First-principles data

PBEsol run on tetragonal Cu₂Se₄SnZn [I-42m], As incorporated on the Cu sublattice, 1 in every 10 substituted (remark: doubtful) finished: ΔE_sub = 2.3 eV
r2SCAN+rVV10 run on trigonal Pt₅SSe₅Te₄ [P3m1], Br incorporated on the Se sublattice (site 2 of 5), 1 in every 15 substituted finished: ΔE_sub = 0.4 eV
HSE06 run on Sc4InS2 [P21/m], Se substituting for S, 1 in 8 finished: ΔE_sub = 0.8 eV
PET-OMat-S (machine-learned potential) run on L12 Fe₃Pt [Pm-3m], Cr incorporated on the Fe sublattice, 1 in every 24 substituted finished: ΔE_sub = 0.1 eV
HSE06 run on monoclinic SSe₂Zn₃ [Cm], Te incorporated on the Se sublattice (site 1 of 4), 1 in every 12 substituted finished: ΔE_sub = 0.8 eV
SevenNet-l3i5 (machine-learned potential) run on monoclinic Ge₉SiSn₂ [Cm], Sb incorporated on the Sn sublattice (next to 4 Ge), 1 in every 4 substituted finished: ΔE_sub = 0.3 eV
LDA run on D024 TiPd3 [P63/mmc], Hf substituting for Ti (site 1 of 2), 1 in 12 (remark: doubtful: it includes the strain energy of another functional's geometry) finished: ΔE_sub = -0.8 eV
r2SCAN run on orthorhombic CaO₄Ti₂ [Cmcm], Ni incorporated on the Ti sublattice, 1 in every 12 substituted finished: ΔE_sub = 3.3 eV
PET-OMat-S (machine-learned potential) run on tetragonal MgNaSb [P4/nmm], Te incorporated on the Sb sublattice, 1 in every 16 substituted finished: ΔE_sub = -0.6 eV
LDA run on trigonal BaS₃Sc₂ [P-3m1], In incorporated on the Sc sublattice, 1 in every 8 substituted (remark: doubtful: it includes the strain energy of another functional's geometry) finished: ΔE_sub = 4.0 eV
LAK run on cooperite (PtS), Nb incorporated on the Pt sublattice, 1 in every 16 substituted (remark: doubtful: it includes the strain energy of another functional's geometry) finished: ΔE_sub = 1.1 eV
HSE06 run on tetragonal IrPt₂Ti [P4/mmm], Ni incorporated on the Pt sublattice, 1 in every 16 substituted finished: ΔE_sub = 0.7 eV